Simulation summary

NiBe3O in P-4m2
functional: r2SCAN
mass density: 4.29 g/cc
formation energy with respect to competing phases: 60 meV atom⁻¹
cohesive energy per atom: 5.12 eV per atom
total DOS at the Fermi energy: 0.22 per eV per atom

AlHf$_2$O$_3$ in Cmmm
functional: r2SCAN
mass density: 8.02 g/cc
cohesive energy per atom: 7.05 eV per atom
total DOS at the Fermi energy: 0.086 per eV per atom

α-Zr
functional: r2SCAN
mass density: 6.45 g/cc
cohesive energy per atom: 5.68 eV per atom
total DOS at the Fermi energy: 0.764 per eV per atom
experimental value: density = 6506 kg/m³ (hcp), cohesive energy = 6.25 eV per atom (hexagonal)

Li$_4$Be$_3$O$_5$ in C2
functional: r2SCAN
mass density: 2.50 g/cc
formation energy with respect to competing phases: 99 meV atom⁻¹
cohesive energy per atom: 5.05 eV per atom